First-principles data

Task: estimate the r2SCAN+rVV10 result for Ba2SrLaSe4 (P2/m).
Answer: mean atoms-in-molecules (AIM) charge on Ba 1.34 e, mean atoms-in-molecules (AIM) charge on Sr 1.47 e, mean atoms-in-molecules (AIM) charge on La 1.73 e and mean atoms-in-molecules (AIM) charge on Se -1.47 e

Task: estimate the r2SCAN result for Ni6Cu5Ge (Immm).
Answer: mean atoms-in-molecules (AIM) charge on Ni -0.06 e, mean atoms-in-molecules (AIM) charge on Cu 0.04 e and mean atoms-in-molecules (AIM) charge on Ge 0.18 e

Task: estimate the r2SCAN+rVV10 result for GdScH2Cl4 (P-6m2).
Answer: mean atoms-in-molecules (AIM) charge on Gd 1.93 e, mean atoms-in-molecules (AIM) charge on Sc 1.94 e, mean atoms-in-molecules (AIM) charge on H -0.57 e and mean atoms-in-molecules (AIM) charge on Cl -0.68 e

Q: What does r2SCAN give for Cs2AgMgF6 (P4/mmm)?
A: The mean atoms-in-molecules (AIM) charge on Cs is 0.91 e, the mean atoms-in-molecules (AIM) charge on Ag is 1.26 e, the mean atoms-in-molecules (AIM) charge on Mg is 1.80 e and the mean atoms-in-molecules (AIM) charge on F is -0.81 e.